Computed values

## reaction Mo(PhEt)2* → Mo(cyclo[C(CHCH3)CHCHCHCHCH])(PhEt)* + H* on Mo(321) precovered with 7.8 H per nm², 1.67 nm² cell, PhEt: ethylbenzene
rev-vdW-DF2 results
remark: this method missed its lab check on clean surfaces' barriers; any barrier to entering the layer is left out
energy of the transition state relative to the gas-phase reactant: -4.43 eV

## elementary step CO2* → CO* + O* on CO-precovered Ru(10-15) (8.9 CO/nm²), supercell area of 1.35 nm²
optB88-vdW//rev-vdW-DF2 results
remark: the same calculation in rev-vdW-DF2 missed its lab check on clean surfaces' barriers; the layer rearranges into a higher form than its reference, and a lower one may exist; the search may have missed a lower arrangement of the layer; any barrier to entering the layer is left out
energy of the transition state relative to the gas-phase reactant: 0.35 eV

## SiH2I2* dissociation into SiH2I* and I* on Si-terminated NbSi2(10-12) with 9.1 preadsorbed Cl atoms per nm², supercell area of 1.53 nm²
r2SCAN+rVV10//rev-vdW-DF2 results
remark: the same calculation in rev-vdW-DF2 missed its lab check on clean surfaces' barriers; the layer has a lower arrangement that the search missed; the surface itself rearranges; counts from the reactant's rearranged layer; the top may be too high, as its layer is in a higher form than the reactant's; the search may have missed a lower arrangement of the layer; may include a further rebuilding of the surface
energy of the transition state relative to the gas-phase reactant: 2.80 eV

## reaction SiH2Cl2* → SiHCl2* + H* on Si-terminated PtSi(011) (axes b < a < c) precovered with 15.8 Si per nm², supercell area of 1.58 nm²
RPBE//rev-vdW-DF2 results
remark: the search may have missed a lower arrangement of the layer
energy of the transition state relative to the gas-phase reactant: 0.90 eV